Relaxed structures from a DFT study of Zn on Hf's site near the interface of amorphous HfO2 on amorphous InGa3Zn2O8

They can include metastable forms and reference structures, such as a clean host or a free molecule. Learned potentials proposed many of the starting structures, and made any amorphous part.

A periodic cell (Ga30Hf39In10O160Zn21, charge -2), relaxed in HSE06:
260
Lattice="11 0 0 0 11 0 0 0 25.96" pbc="T T T"
Ga 0.865 4.846 0.13
O 5.963 8.746 0.3
O 0.677 1.339 0.413
Ga 1.8 9.354 0.536
O 4.222 0.057 0.608
O 4.525 5.375 0.821
Zn 4.792 1.917 0.932
O 10.301 5.851 0.926
O 0.362 8.184 0.94
O 3.37 8.427 0.859
In 9.799 2.423 1.114
O 7.881 9.932 1.268
O 1.824 5.49 1.623
Zn 7.378 0.805 1.707
O 7.189 5.79 1.72
Zn 7.049 7.876 1.722
Ga 4.688 9.615 1.777
In 9.861 9.73 1.888
O 1.123 10.356 1.999
Zn 5.718 4.478 2.13
Ga 1.463 1.279 2.15
O 3.197 2.033 2.187
O 6.242 2.561 2.18
In 3.548 6.699 2.205
Ga 0.551 6.753 2.269
O 0.632 3.005 2.407
O 8.953 7.699 2.384
O 9.418 0.845 2.472
Ga 8.912 5.621 2.534
O 8.962 3.721 2.566
Zn 2.657 3.842 2.705
O 5.232 7.905 2.843
O 5.911 10.966 2.877
O 1.826 7.775 3.114
O 3.572 10.069 3.337
O 4.223 4.901 3.436
O 10.631 5.774 3.539
Zn 4.172 0.924 3.579
Zn 7.608 2.841 3.612
Ga 1.813 9.583 3.649
Ga 0.162 4.043 3.878
O 1.231 0.713 4.086
O 10.117 9.616 4.053
O 8.237 5.969 4.347
Ga 6.756 10.582 4.436
In 10.121 0.744 4.489
In 8.927 7.931 4.516
O 1.887 4.202 4.611
Ga 5.334 7.776 4.684
O 6.991 8.813 4.739
O 8.042 0.906 4.933
O 10.261 2.922 5.035
O 3.466 6.879 4.992
O 6.665 3.51 5.113
O 3.783 1.854 5.201
Ga 3.438 5.042 5.164
O 1.65 9.277 5.512
Ga 7.217 5.154 5.574
O 5.901 6.393 5.739
O 5.894 0.188 5.959
In 1.97 1.287 5.96
Zn 5.095 2.864 6.116
Ga 2.745 8.012 6.189
O 4.55 8.672 6.39
O 9.717 7.867 6.456
Zn 10.979 9.325 6.516
O 10.812 0.304 6.551
Ga 7.457 1.062 6.733
Ga 10.47 3.351 6.797
O 4.071 4.455 6.834
Ga 4.743 10.37 7.092
O 1.089 2.611 7.304
O 10.55 5.095 7.314
O 7.951 5.16 7.3
O 3.028 0.006 7.374
Zn 5.654 7.245 7.402
O 6.332 2.278 7.566
O 9.116 2.289 7.587
Ga 9.142 6.572 7.613
O 2.002 7.433 7.754
O 8.3 10.73 7.793
Ga 9.928 0.579 8.194
Zn 0.923 5.864 8.3
O 7.389 7.623 8.25
O 0.386 9.807 8.647
O 5.762 10.379 8.615
In 7.706 3.562 8.67
Ga 4.239 4.638 8.743
O 4.536 6.628 8.882
Ga 7.439 9.395 8.854
Ga 2.184 10.326 8.869
Zn 1.787 2.631 9.02
Zn 5.478 1.51 9.178
O 3.78 2.862 9.178
O 10.195 6.867 9.218
Ga 2.846 7.37 9.464
O 6.029 4.611 9.556
O 2.362 5.454 9.62
O 3.435 9.165 9.585
O 1.958 0.756 9.967
O 9.9 0.959 10.029
Ga 10.724 8.673 9.989
O 7.178 2.036 10.1
O 8.947 9.289 10.129
In 6.325 6.624 10.17
O 8.87 4.136 10.454
O 6.423 8.82 10.486
O 1.324 7.818 10.613
Ga 9.551 5.848 10.685
Ga 4.857 9.874 10.659
O 4.832 0.695 10.783
O 1.123 3.133 10.757
Ga 8.316 0.924 11.02
Zn 0.484 0.429 11.126
In 3.313 1.983 11.21
O 8.138 6.832 11.174
Ga 1.84 4.787 11.414
Zn 7.239 3.466 11.559
O 3.527 4 11.727
O 10.97 5.31 11.704
Ga 7.953 8.788 11.68
O 5.096 6.652 11.859
O 0.087 9.593 11.865
In 10.281 3.143 12.051
O 7.706 10.671 12.212
O 4.517 9.358 12.376
O 8.361 2.092 12.506
Ga 4.728 5.046 12.54
Ga 1.121 8.025 12.501
O 10.985 1.284 12.805
O 2.105 6.309 12.834
O 2.804 0.937 12.923
O 6.228 4.104 12.98
Zn 5.691 8.045 13.183
O 1.266 3.701 13.343
O 10.587 7.389 13.419
O 7.6 8.223 13.367
Zn 10.39 10.422 13.47
Zn 3.455 10.21 13.621
O 9.707 4.193 13.832
Hf 0.255 5.509 13.891
Hf 7.413 0.792 14.098
Hf 1.55 1.916 14.117
O 2.102 8.608 14.055
O 4.316 5.244 14.388
Zn 8.914 7.439 14.55
O 5.723 2.021 14.725
Hf 3.176 6.921 14.722
O 8.937 10.684 14.73
O 4.92 7.932 14.964
Hf 5.761 4.014 15.063
O 0.557 10.836 15.06
O 8.454 2.124 15.344
O 6.133 10.605 15.265
O 1.662 5.676 15.384
O 3.003 2.415 15.504
O 3.309 10.564 15.517
O 7.355 5.035 15.606
O 10.084 5.933 15.632
O 0.353 2.248 15.741
Hf 9.165 4.063 15.846
Hf 9.941 0.859 16.113
Hf 4.599 0.975 16.127
O 7.957 7.883 16.172
Hf 1.572 9.462 16.161
Hf 6.157 8.849 16.445
O 2.708 7.686 16.605
O 10.994 8.112 16.715
O 5.411 3.955 17.041
O 10.965 4.13 17.097
Hf 0.686 6.208 17.116
Hf 1.821 2.999 17.161
O 10.097 10.386 17.493
O 5.954 1.204 17.6
O 5.486 7.172 17.561
O 8.456 4.286 17.748
Hf 6.858 5.613 17.84
Hf 9.127 8.492 17.767
O 3.501 1.888 17.881
O 9.531 1.854 17.874
O 4.926 9.698 17.899
O 7.478 9.686 17.907
O 2.133 10.126 17.875
O 2.177 4.838 18.022
O 1.054 1.764 18.53
Hf 3.679 8.065 18.46
O 8.229 6.852 18.717
Hf 5.276 2.827 18.816
Hf 10.068 3.67 18.948
O 10.743 5.778 18.935
O 1.653 7.516 18.989
Hf 10.086 0.43 19.245
Hf 6.423 10.953 19.232
Hf 2.693 0.497 19.323
O 6.132 4.723 19.45
O 10.127 8.439 19.556
O 3.826 6.434 19.679
O 6.926 2.089 19.79
O 4.644 0.934 19.938
Hf 1.771 5.635 19.955
O 3.248 9.435 20.067
O 8.385 10.808 20.115
O 0.779 10.797 20.183
O 0.752 3.891 20.316
O 8.898 4.547 20.348
O 9.908 2.081 20.432
O 4.214 3.453 20.45
Hf 9.446 6.537 20.513
Hf 0.954 8.777 20.54
O 6.159 9.779 20.924
O 2.387 1.619 21.102
Hf 7.536 3.314 21.281
Hf 4.718 5.337 21.251
O 0.399 6.793 21.282
O 8.053 7.72 21.372
Hf 0.581 2.259 21.534
O 2.647 5.613 21.77
Hf 8.098 9.662 21.833
Hf 4.378 9.086 21.882
O 10.286 9.455 21.945
O 6.625 4.957 22.01
O 5.284 7.211 21.988
Hf 4.197 2.07 22.06
O 2.274 8.449 22.12
O 4.261 0.029 22.485
O 6.219 2.182 22.499
O 9.095 5.804 22.613
O 8.694 2.82 22.861
O 4.247 4.013 22.927
Hf 7.169 6.738 23.042
O 0.506 3.46 23.105
Hf 1.669 6.794 23.142
O 0.419 0.948 23.223
O 7.099 8.78 23.498
O 8.675 10.771 23.482
Hf 9.691 4.317 23.807
Hf 10.693 10.143 23.757
O 4.245 8.998 23.912
O 3.149 1.703 23.978
O 0.379 8.208 24.016
Hf 7.082 2.244 24.416
O 0.26 5.79 24.484
O 5.773 6.048 24.49
O 3.056 6.391 24.484
Hf 3.934 10.846 24.538
O 6.108 0.349 24.701
Hf 1.297 2.167 24.677
Hf 4.158 4.653 24.859
O 8.322 6.892 24.897
O 1.87 10.322 24.943
O 8.032 4.029 24.955
Zn 4.631 7.625 25.211
Hf 7.494 9.954 25.164
O 5.435 3.02 25.359
O 2.313 3.827 25.417
Hf 10.162 7.369 25.402
O 9.623 9.436 25.424
O 10.663 3.477 25.507
Zn 7.151 5.514 25.803
O 8.222 1.39 25.91

A periodic cell (Ga30Hf40In10O160Zn20), relaxed in r2SCAN:
260
Lattice="11 0 0 0 11 0 0 0 25.96" pbc="T T T"
O 6.231 8.392 0.112
Ga 0.883 4.829 0.231
O 0.574 1.283 0.34
Ga 1.964 9.399 0.533
O 3.728 10.512 0.629
O 0.649 8.041 0.729
O 4.728 4.737 0.806
Zn 4.817 2.597 1.045
O 10.313 5.818 0.979
O 3.468 8.056 1.001
In 9.706 2.411 1.085
O 7.764 9.913 1.395
Zn 7.211 0.846 1.638
O 1.88 5.519 1.718
O 7.219 5.885 1.793
Zn 7.171 7.951 1.801
In 9.859 9.873 1.825
O 1.053 10.359 1.927
Ga 1.433 1.28 2.059
O 3.22 2.007 2.08
Ga 4.439 9.61 2.106
O 6.38 2.576 2.237
Ga 0.506 6.825 2.23
O 0.633 3.019 2.299
O 9.205 7.796 2.327
O 9.334 0.901 2.532
Zn 5.853 4.579 2.5
O 9.027 3.748 2.618
Ga 8.961 5.637 2.555
Zn 2.644 3.825 2.662
In 3.36 6.765 2.784
O 5.713 10.97 2.789
O 5.209 8 2.971
O 1.609 7.915 3.223
O 4.179 4.877 3.502
O 3.35 10.117 3.523
Zn 4.075 0.974 3.609
O 10.658 5.797 3.573
Zn 7.773 2.757 3.726
Ga 0.1 4.011 3.8
Ga 1.489 9.723 3.784
O 1.207 0.799 4.049
O 10.357 9.716 4.017
Ga 6.785 10.687 4.246
O 8.234 6.15 4.305
In 9.226 7.978 4.493
In 10.102 0.816 4.578
O 1.828 3.987 4.584
O 7.247 8.96 4.615
Ga 5.66 7.982 4.753
O 6.598 3.718 4.89
O 7.984 0.95 4.974
O 10.181 2.983 5.046
O 3.138 6.667 5.005
O 3.796 2.048 5.145
Ga 3.315 4.857 5.257
Ga 7.262 5.26 5.535
O 1.623 9.339 5.645
O 5.719 0.142 5.699
O 5.881 6.46 5.688
In 1.984 1.456 5.932
Zn 5.208 2.939 6.05
Ga 2.669 7.961 6.138
O 4.533 8.618 6.271
O 9.752 7.993 6.497
O 10.903 0.449 6.6
Zn 0.032 9.423 6.745
Ga 7.176 0.721 6.806
Ga 10.543 3.507 6.784
O 4.133 4.456 6.871
Ga 4.646 10.338 6.953
O 7.98 5.202 7.245
O 10.605 5.279 7.2
O 1.215 2.856 7.263
O 3.042 0.114 7.354
Zn 5.618 7.197 7.405
O 6.399 2.267 7.454
Ga 9.172 6.635 7.599
O 9.327 2.505 7.75
O 8.45 10.727 7.74
O 2.026 7.47 7.781
Ga 9.938 0.781 8.205
O 7.397 7.637 8.2
O 5.98 10.539 8.22
Zn 0.943 5.905 8.33
In 7.734 3.578 8.628
O 0.445 9.835 8.688
Ga 4.218 4.639 8.785
Ga 7.503 9.408 8.807
O 4.549 6.643 8.892
Ga 2.236 10.377 8.859
Zn 1.765 2.658 9.022
Zn 5.45 1.559 9.095
O 3.796 2.842 9.171
O 10.219 6.912 9.233
O 6.042 4.609 9.534
Ga 2.875 7.41 9.47
O 3.543 9.212 9.494
O 2.386 5.462 9.619
O 1.961 0.79 9.968
O 7.157 2.039 10.043
Ga 10.751 8.713 10.022
O 9.898 0.996 10.074
In 6.344 6.641 10.145
O 8.954 9.325 10.121
O 6.405 8.905 10.387
O 8.848 4.178 10.463
O 1.397 7.881 10.621
O 4.841 0.653 10.669
Ga 9.55 5.886 10.692
O 1.117 3.149 10.751
Ga 4.827 9.852 10.757
Ga 8.275 0.931 11.005
Zn 0.494 0.454 11.137
In 3.356 1.983 11.197
O 8.133 6.885 11.166
Ga 1.847 4.795 11.426
Zn 7.208 3.483 11.515
O 3.556 4.022 11.682
O 10.98 5.345 11.691
Ga 7.932 8.825 11.662
O 5.109 6.701 11.837
O 0.092 9.614 11.859
In 10.255 3.14 11.999
O 7.646 10.684 12.201
O 4.499 9.339 12.443
O 8.328 2.103 12.488
Ga 4.737 5.085 12.511
Ga 1.15 8.053 12.509
O 0 1.303 12.825
O 2.119 6.338 12.832
O 2.852 0.953 12.931
O 6.23 4.126 12.957
Zn 5.709 8.024 13.226
O 1.308 3.747 13.316
O 10.593 7.424 13.41
O 7.603 8.254 13.362
Zn 10.386 10.422 13.472
Zn 3.45 10.225 13.683
O 9.722 4.188 13.803
Hf 0.246 5.531 13.871
Hf 7.412 0.806 14.09
Hf 1.581 1.972 14.089
O 2.107 8.631 14.081
O 4.303 5.264 14.356
Zn 8.93 7.491 14.543
O 5.734 2.029 14.697
Hf 3.17 6.928 14.726
O 8.927 10.682 14.727
Hf 5.73 4.022 15.033
O 4.913 7.949 14.986
O 0.526 10.781 15.065
O 8.474 2.137 15.334
O 6.121 10.615 15.278
O 1.653 5.67 15.372
O 3.045 2.473 15.491
O 7.317 5.068 15.574
O 10.062 5.961 15.607
O 3.297 10.591 15.563
O 0.418 2.19 15.748
Hf 9.12 4.099 15.798
Hf 9.946 0.853 16.112
Hf 4.599 1.008 16.113
O 7.947 7.906 16.16
Hf 1.549 9.457 16.178
Hf 6.155 8.868 16.454
O 2.687 7.67 16.619
O 10.981 8.109 16.724
O 5.405 3.932 17.022
O 10.944 4.119 17.051
Hf 0.671 6.204 17.093
Hf 1.825 3 17.152
O 10.107 10.383 17.511
O 5.93 1.183 17.619
O 5.461 7.17 17.552
O 8.424 4.275 17.709
Hf 6.832 5.622 17.817
Hf 9.124 8.492 17.765
O 9.509 1.83 17.888
O 3.485 1.875 17.885
O 7.484 9.7 17.927
O 2.144 10.094 17.909
O 2.17 4.839 18.022
O 4.939 9.685 17.972
Hf 3.667 8.071 18.454
O 1.036 1.788 18.552
O 8.211 6.849 18.697
Hf 5.268 2.835 18.798
Hf 10.036 3.651 18.898
O 10.726 5.772 18.908
O 1.637 7.515 19.009
Hf 6.389 10.93 19.247
Hf 10.037 0.411 19.272
Hf 2.641 0.511 19.323
O 6.064 4.763 19.432
O 10.113 8.435 19.575
O 3.827 6.467 19.714
O 6.909 2.088 19.778
Hf 1.765 5.622 19.942
O 4.604 0.926 19.995
O 3.224 9.412 20.113
O 0.749 10.775 20.171
O 8.338 10.796 20.159
O 0.704 3.906 20.312
O 8.829 4.526 20.262
O 4.157 3.439 20.405
O 9.826 2.089 20.464
Hf 9.437 6.498 20.468
Hf 0.947 8.764 20.547
O 6.12 9.733 20.972
O 2.324 1.613 21.133
Hf 4.734 5.3 21.206
Hf 7.606 3.238 21.285
O 0.393 6.77 21.285
O 8.03 7.677 21.364
Hf 0.517 2.312 21.547
O 2.64 5.561 21.774
Hf 4.341 9.028 21.853
Hf 8.095 9.629 21.861
Hf 4.189 2.003 21.977
O 6.629 4.877 22.015
O 10.237 9.505 21.965
O 5.272 7.157 22.083
O 2.263 8.396 22.177
O 6.234 2.037 22.447
O 9.123 5.711 22.48
O 4.174 10.939 22.522
O 8.676 2.833 22.949
O 4.264 3.925 22.861
Hf 7.244 6.641 22.997
O 0.413 3.507 23.13
Hf 1.606 6.714 23.107
O 0.346 0.952 23.212
O 8.584 10.788 23.539
O 7.236 8.644 23.583
Hf 10.693 10.129 23.797
Hf 9.578 4.407 23.949
O 0.227 8.13 23.904
O 3.074 1.708 23.985
O 4.237 8.928 24.012
Hf 7.123 2.064 24.348
O 3.094 6.303 24.488
Hf 3.854 10.907 24.548
Hf 1.189 2.193 24.641
O 0.308 5.764 24.552
O 5.747 5.968 24.573
O 5.963 0.188 24.825
Hf 4.134 4.412 24.796
O 8.486 6.389 24.798
O 1.772 10.212 24.817
O 7.968 3.799 25.13
O 5.402 2.776 25.152
Hf 7.489 9.919 25.215
Hf 4.591 7.527 25.291
Hf 10.191 7.34 25.423
O 10.634 3.496 25.549
O 2.284 3.792 25.452
O 9.604 9.388 25.52
O 8.199 1.164 25.891
Zn 7.067 5.305 25.919
